First-principles data

Formula & Case & Method & Remark & Initial-state Bader charge of Hf (no core hole) [e] & Hf Bader charge (core-hole state, incl. hole charge) [e] \\
\hline
bare monoclinic HfO2(-111) & surface Hf atom (bonded to 6 O, and to S of the adsorbate; 1.1 Å below the adsorbate-free surface's top heavy atom) beside intact adsorbed EtSH, coverage 0.76 per nm² & r2SCAN on r2SCAN+rVV10 geometries & at best metastable, as a reacted form is lower & 2.62 & 2.71 \\